Q: What does r2SCAN give for rhombohedral Sr3B2S6 (space group R-3c)?
A: The ρ is 3.04 g cm⁻³, the energy relative to the most stable decomposition products is 16 meV/atom and the cohesive energy of the solid is 4.81 eV/atom.

Task: estimate the r2SCAN result for a F interstitial defect in monoclinic Ni7Si3 (space group C2/m) (remark: with the framework broken).
Answer: F–host binding energy for a single guest atom -0.59 eV